Computed values

Formula, Symmetry, Case, Functional, Remark, ΔE_sub [eV]
trirutile-type Ta2NiO6, -, "Co_Ni, 1/4 substitution", r²SCAN, -, 0.0
tetragonal YSi2, -, "Ga_Si, 1/36 substitution", optB88-vdW, doubtful: it includes the strain energy of another functional's geometry, -0.4
Hf3NbC4, Cmmm, "O substituting for C (next to 4 Hf and 2 Nb), 1 in 16", HSE06, -, -3.4
ZrSSe, P63mc, "Cl_S, 1/8 substitution", r2SCAN+D3(BJ), -, -0.1